Calculated properties

Within HSEsol, a (100)-oriented Sc2Te3 surface in Fddd, #70 (6.1 Å thick) (remark: doubtful: it includes the strain energy of another functional's geometry) is found to have a surface energy of 0.75 J/m2.
Within vdW-DF2, a (010)-oriented CoAsS surface in Pmn2_1, #31 (9.1 Å thick) (remark: doubtful: it includes the strain energy of another functional's geometry) is found to have a surface energy of 1.20 J/m2.
a (100)-oriented CrMoW surface in P4/nmm, #129 (4.6 Å thick) was studied in HSE12s+SOC (remark: doubtful: it includes the strain energy of another functional's geometry), where its surface energy equals 4.01 J/m2.
The (100) surface of La2NiAl4Ge2 in I4/mmm (4.2 Å film) was studied in r²SCAN+rVV10, where its surface energy equals 1.32 J/m2.
a (110)-oriented Ti2Te surface in I4/mmm, #139 (12.3 Å thick) was studied in mBEEF (remark: doubtful: it includes the strain energy of another functional's geometry), where its surface energy equals 1.14 J/m2.
Within TM, a (100)-oriented Pt2HfMgSr surface in I-4m2, #119 (4.3 Å thick) (remark: doubtful: it includes the strain energy of another functional's geometry) is found to have a surface energy of 1.32 J/m2.
a (110)-oriented half-Heusler RhHfAs surface (8.5 Å thick) was studied in r²SCAN, where its surface energy equals 1.84 J/m2.
Within GGA-PBEsol, the (110) surface of Pb3SnSe3Te in P4mm (9.4 Å film) is found to have a surface energy of 0.29 J/m2.
Within PET-OMat-S (machine-learned potential), a (100)-oriented Al2InZn2 surface in I4/mmm, #139 (5.9 Å thick) is found to have a surface energy of 0.69 J/m2.
Within HSE, a (11-20)-oriented SnRaF6 surface in R-3, #148 (11.3 Å thick) (remark: doubtful: it includes the strain energy of another functional's geometry) is found to have a surface energy of 0.20 J/m2.
The (10-10) surface of Y3PtPd2In3 in P-62m (6.6 Å film) was studied in r²SCAN, where its surface energy equals 1.36 J/m2.
Within LDA, the (101) surface of Mg3IrAu2 in P4/mmm (15.0 Å film) (remark: doubtful: it includes the strain energy of another functional's geometry) is found to have a surface energy of 1.65 J/m2.
Within GGA-PBEsol, a (010)-oriented Ir2LaSrGe4 surface in Amm2, #38 (4.4 Å thick) is found to have a surface energy of 1.06 J/m2.
The (100) surface of Fe2NiAs in I4/mmm (7.0 Å film) was studied in r²SCAN, where its surface energy equals 1.73 J/m2.
Within GGA-PBEsol, a (100)-oriented SrGeOSe2 surface in P2_12_12_1, #19 (9.3 Å thick) is found to have a surface energy of 0.53 J/m2.
Within BEEF-vdW, a (001)-oriented Zn2Fe surface in I4_1/amd, #141 (21.8 Å thick) (remark: doubtful: it includes the strain energy of another functional's geometry) is found to have a surface energy of 1.57 J/m2.
The (110) surface of SrHN in I4mm (7.9 Å film) was studied in rev-vdW-DF2 (remark: doubtful: it includes the strain energy of another functional's geometry), where its surface energy equals 0.34 J/m2.
a (11-20)-oriented Th2N2Se surface in P-3m1, #164 (6.0 Å thick) was studied in r²SCAN, where its surface energy equals 1.23 J/m2.
Within HSE, a (010)-oriented Ag4SiSe4 surface in Cm, #8 (13.2 Å thick) (remark: doubtful: it includes the strain energy of another functional's geometry) is found to have a surface energy of 0.21 J/m2.
a (100)-oriented CaRbSb surface in P4/nmm, #129 (10.7 Å thick) was studied in LDA (remark: doubtful: it includes the strain energy of another functional's geometry), where its surface energy equals 0.52 J/m2.
Within GGA-PBEsol, a (010)-oriented PtNp surface in Cmcm, #63 (5.1 Å thick) is found to have a surface energy of 1.25 J/m2.
a (100)-oriented Zn2Hg3Te5 surface in C2, #5 (20.0 Å thick) was studied in SevenNet-l3i5 (machine-learned potential), where its surface energy equals 0.34 J/m2.
a (100)-oriented Zn2Pd3O8 surface in C2/m, #12 (9.4 Å thick) was studied in rMS-RPBEl (remark: doubtful: it includes the strain energy of another functional's geometry), where its surface energy equals 0.22 J/m2.
Within r²SCAN, a (100)-oriented ZnHg3Se4 surface in I-42m, #121 (9.0 Å thick) is found to have a surface energy of 0.43 J/m2.
Within r²SCAN, a (010)-oriented NiCoGe2 surface in Pmn2_1, #31 (15.9 Å thick) is found to have a surface energy of 2.40 J/m2.
a (010)-oriented AlGaB2P4 surface in Cm, #8 (3.5 Å thick) was studied in HSE (remark: doubtful: it includes the strain energy of another functional's geometry), where its surface energy equals 0.72 J/m2.
Within r²SCAN, a (110)-oriented PtZr2Mg surface in P4mm, #99 (4.7 Å thick) is found to have a surface energy of 1.47 J/m2.
a (11-20)-oriented CdCaPH surface in P6_3mc, #186 (8.4 Å thick) was studied in GGA-PBEsol, where its surface energy equals 0.76 J/m2.
Within HSE, a (100)-oriented Al2PAs surface in Pca2_1, #29 (3.4 Å thick) is found to have a surface energy of 0.45 J/m2.
a (11-20)-oriented CuAgBa2 surface in R3m, #160 (9.2 Å thick) was studied in AM05, where its surface energy equals 0.67 J/m2.
Within r²SCAN, the (110) surface of TiMnIrGe in F-43m (4.2 Å film) (remark: doubtful: it includes the strain energy of another functional's geometry) is found to have a surface energy of 1.52 J/m2.
a (101)-oriented Hf5Te4 surface in I4/m, #87 (7.0 Å thick) was studied in HSE (remark: doubtful: it includes the strain energy of another functional's geometry), where its surface energy equals 1.09 J/m2.